DFT (r2SCAN) predicts that the (001) MoZrN$_2$ surface in Pnma, no. 62 (top layer Zr, then N) has a work function of 3.73 eV.
DFT (r2SCAN) gives the (100) Ni$_7$Ge$_4$ surface in Imm2, no. 44 (top layer Ni$_7$Ge$_4$, then Ni$_7$Ge$_4$) a work function of 4.92 eV.
DFT (r2SCAN) predicts that the (101) surface of D023 TiAl3 in I4/mmm (ending in half a plane of Al over Al, Al, Al and Ti) has a work function of 4.36 eV.
DFT (r2SCAN) gives the (100) orthorhombic manganese phosphide surface in Pnma, no. 62 (top layer P, then 2 Mn) a work function of 5.09 eV.
DFT (r2SCAN) predicts that the (1 0 0) tetragonal DyB2C2 surface in P4/mbm (outermost layer Dy, subsurface B) has a work function of 2.75 eV.
DFT (r2SCAN) predicts that the (111) vanadium arsenide surface in Cmcm, no. 63 (top layer a half layer of V, then As) has a work function of 4.79 eV.
DFT (r2SCAN) gives the (110) Al$_4$Nb$_2$Sc surface in I4/mmm, no. 139 (top layer Al, then 2 Nb) a work function of 4.62 eV.
DFT (r2SCAN) predicts that the (001) PtRh$_4$Sr$_2$B$_4$ surface in Fmmm, no. 69 (top layer a half layer of Rh, then Sr) has a work function of 3.16 eV.
DFT (r2SCAN) gives the (0001) AlB2-type yttrium disilicide surface (top layer a half layer of Si, then Y) a work function of 4.83 eV. When YSi2 (phase not stated) is measured, the work function is 3.48 eV (thermionic emission).
DFT (r2SCAN) gives the (110) surface of AgCu2MnSe4 in I-42m (ending in AgMnSe2 over Se) a work function of 5.83 eV.
DFT (r2SCAN) predicts that the (001) surface of Mn2Ni4GaAl in P4/mmm (ending in half a plane of MnGa over 2 Ni) has a work function of 4.08 eV.
DFT (r2SCAN) predicts that the (100) Ag$_4$ScY$_3$ surface in P4/mmm, no. 123 (top layer Y$_3$Sc, then 4 Ag) has a work function of 3.34 eV.
DFT (r2SCAN) gives the (001) Pt$_4$Ti$_2$HfSb$_4$ surface in I-42m, no. 121 (top layer a half layer of HfSb$_2$, then 2 Pt) a work function of 4.21 eV.
DFT (r2SCAN) gives the (101) Ga$_2$Rh$_4$MnMg surface in P4/mmm, no. 123 (top layer a half layer of Rh, then 2 Ga) a work function of 4.64 eV.
DFT (r2SCAN) predicts that the (001) surface of Fe3Co in I4/mmm (ending in FeCo over 2 Fe) has a work function of 3.71 eV.
DFT (r2SCAN) predicts that the (001) VTiSrO$_5$ surface in C2/c, no. 15 (top layer a half layer of O, then a half layer of O and SrVO) has a work function of 3.81 eV.